First-principles data

formula & system & theory & remark & shift on doping of the fourth-lowest level into which the conduction band edge splits [eV] & spectral weight of the fourth-lowest level into which the conduction band edge splits [%] \\
\hline
4H-SiC (space group P6₃mc) in which As replaces 6.25% of the C atoms (3.0×10²¹ cm⁻³) & neutral dopants periodically arranged on hexagonal sites (4 Si neighbors, symmetry 3m), undoped lattice constants from r2SCAN, SOC omitted & DFT-r2SCAN & not checked against measurements; another form is close in energy, and other methods may prefer it; its carriers are neither clearly free nor bound; the conduction band edge is ill-defined & 0.253 & 20 \\